[r²SCAN+rVV10] ZrRuSi2 [Pmn21] (remark: doubtful: it includes the strain energy of another functional's geometry): formation enthalpy = -0.72 eV/atom